Calculated properties

Calculations on the reaction NH3(g) + H* → NH2* + H2(g) (exchange with a surface group; the two bonds swap partners) at a surface Si atom at a step's edge on H-covered 4H-SiC(000-1) surface with steps one bilayer high (2.62 nm² supercell) with rev-vdW-DF2//r2SCAN+rVV10 (remark: not checked against measurements) yield a binding energy before reaction (negative if bound) of -0.21 eV, an E(separated products) − E(separated reactants) of -0.34 eV, a ΔE_rxn from the separated reactants to the adsorbed products, prior to desorption of -0.40 eV and an energy needed to release the adsorbed product into the gas phase of 0.06 eV. Calculations on the etch step (*Si)2(*SiH)SiH + MeOH(g) → (*Si)2(*SiH)Si(OCH3) + H2(g) (MeOH replacing H) on Si(100)-(2×1) passivated with one H per dimer atom (two per dimer) (1.18 nm² supercell) with RPBE//r2SCAN+rVV10 (remark: not checked against measurements) yield an initial-state adsorption energy E_ads (negative values indicate binding) of 0.20 eV, an energy of reaction between the separated reactants and the separated products of -0.31 eV, a ΔE_rxn (separated reactants → adsorbed products, before desorption) of -0.27 eV and an energy of the desorbed gaseous product relative to its adsorbed state of -0.04 eV. With HSE06-D3(BJ)//r2SCAN+rVV10 with a ωB97M-V cluster correction, we obtain for the etch step (*O)3SiF + FNO(g) → (*O)2SiF2 + *ONO (FNO breaking the Si-O back bond) on amorphous SiO2 with a surface OH concentration of 4.1 × 10¹⁴ cm⁻² (Si site with initial bond lengths Si-F 1.58 Å and Si-O 1.60, 1.61, 1.63 Å, breaking the 1.60 Å bond, 1.45 nm² cell) (remark: not checked against measurements; one patch of a glass that a learned potential made; one site of one small amorphous model; the reference surface relaxed to a lower form; the surface is metastable, as it has a lower form) a binding energy of the reactant to the surface (negative if bound) of -0.38 eV and a reaction energy from separated reactants to product of 0.10 eV. Calculations on the reaction N-H* + Zr(NEtMe)4 → N-Zr(NEtMe)3* + HNEtMe (first ligand exchange) on β-Si3N4(0001) surface with 6.0 NH2/nm² and 6.0 NH/nm² (1.50 nm² supercell) with HSE06-D3(BJ)//r2SCAN+rVV10 (remark: not checked against measurements) yield a binding energy before reaction (negative if bound) of -0.98 eV, an E(separated products) − E(separated reactants) of -0.78 eV, a reaction energy for the lowest-energy site found, between separated reactants and separated products of -0.78 eV and a ΔE_rxn from the separated reactants to the adsorbed products, prior to desorption of -0.58 eV. With HSE06-D3(BJ)//r2SCAN+rVV10, we obtain for the ligand transfer F* + SnCl4 → Cl* + SnFCl3, which hands Cl to a top Al atom (originally bonded to 2 O and 2 F) on a-Al2O3 surface, F surface density 7.2 nm⁻² (1.11 nm² supercell) (remark: not checked against measurements; one patch of a glass that a learned potential made; the surface is metastable, as it has a lower form) an initial-state adsorption energy E_ads (negative values indicate binding) of -0.78 eV, an energy of reaction between the separated reactants and the separated products of 0.56 eV, a ΔE_rxn (separated reactants → adsorbed products, before desorption) of -0.61 eV and an energy of the desorbed gaseous product relative to its adsorbed state of 1.17 eV. Calculations on the reaction Ru(EtCp)2 → C14H17Ru* + H* (dissociative adsorption) on adsorbate-free Ru(0001) (1.01 nm² supercell) with rev-vdW-DF2//r2SCAN+rVV10 (remark: not checked against measurements) yield a binding energy before reaction (negative if bound) of -1.39 eV, a reaction energy relative to the separated reactants of -1.22 eV and a reaction energy at the most stable site found, from separated reactants to product of -1.30 eV. Calculations on the reaction O-H* + Hf(NMe2)4 → O-Hf(NMe2)3* + HNMe2 (first ligand exchange) on hydroxylated MgO(111), with 13.1 bridging OH per nm² (0.91 nm² cell) with RPBE//r2SCAN+rVV10 (remark: not checked against measurements) yield a binding energy before reaction (negative if bound) of 1.48 eV, an E(separated products) − E(separated reactants) of -0.05 eV, a reaction energy for the lowest-energy site found, between separated reactants and separated products of -0.12 eV and a ΔE_rxn from the separated reactants to the adsorbed products, prior to desorption of 0.98 eV. Calculations on the etch step *HfBr2 + HBr(g) → *HfBr2-Br + H (on 1 O) (HBr splitting its H-Br bond; once the site has reacted with 2 HBr) on adsorbate-free m-HfO2(001) (1.06 nm² supercell) with r2SCAN+rVV10 (remark: not checked against measurements; the surface is metastable, as it has a lower form) yield an initial-state adsorption energy E_ads (negative values indicate binding) of -0.33 eV. With HSE06-D3(BJ)//r2SCAN+rVV10, we obtain for the reaction Si2H6(g) → Si2H5* + H* (dissociative adsorption) at the two atoms of one dimer (bare Ge and bare Ge) on clean Si(001)-2×1, with its top layer of Ge (2.36 nm² cell) (remark: not checked against measurements) a binding energy before reaction (negative if bound) of -0.75 eV and a reaction energy relative to the separated reactants of -2.01 eV. Calculations on the reaction Ga(CH3)3(g) + H* → Ga(CH3)2* + CH4(g) (exchange with a surface group; the molecule's C atom bonds to the surface group's H atom, and the rest of the molecule stays on the surface) at a surface N adatom on H-terminated AlN(0001)-(2×2) with N adatoms (1.00 nm² supercell) with ωB97M-V//r2SCAN+rVV10 (remark: not checked against measurements) yield a binding energy before reaction (negative if bound) of -1.03 eV, an E(separated products) − E(separated reactants) of -0.94 eV, a ΔE_rxn from the separated reactants to the adsorbed products, prior to desorption of -1.25 eV and an energy needed to release the adsorbed product into the gas phase of 0.30 eV. With r2SCAN+rVV10, we obtain for the reaction Mg(C5H5)2(g) + H* → MgC5H5* + C5H6(g) (exchange with a surface group; the molecule's C atom bonds to the surface group's H atom, and the rest of the molecule stays on the surface) at a surface Ga atom on H-covered In0.25Ga0.75N(0001) surface (H coverage of 3/4 monolayer, surface supercell of 1.11 nm²) (remark: not checked against measurements; one random arrangement of the alloy) a binding energy before reaction (negative if bound) of -1.02 eV, an E(separated products) − E(separated reactants) of 0.67 eV, a ΔE_rxn from the separated reactants to the adsorbed products, prior to desorption of -0.19 eV and an energy needed to release the adsorbed product into the gas phase of 0.86 eV. Calculations on the reaction Mg(C5H5)2(g) + H* → MgC5H5* + C5H6(g) (exchange with a surface group; the molecule's C atom bonds to the surface group's H atom, and the rest of the molecule stays on the surface) at a surface N adatom on H-terminated GaN(0001)-(2×2) with N adatoms (1.05 nm² supercell) with rev-vdW-DF2//r2SCAN+rVV10 (remark: not checked against measurements) yield a binding energy before reaction (negative if bound) of -0.81 eV, an E(separated products) − E(separated reactants) of 0.59 eV, a ΔE_rxn from the separated reactants to the adsorbed products, prior to desorption of 0.15 eV and an energy needed to release the adsorbed product into the gas phase of 0.44 eV. With RPBE//r2SCAN+rVV10, we obtain for the ligand transfer O* + SF4 → O-SF3* + F*, which hands F to a top Cu atom (originally bonded to 1 O) on bare Cu2O(111) (1.24 nm² cell) (remark: not checked against measurements) an initial-state adsorption energy E_ads (negative values indicate binding) of -0.17 eV and a reaction energy from the separated reactants to the product, at the best site found of -0.08 eV.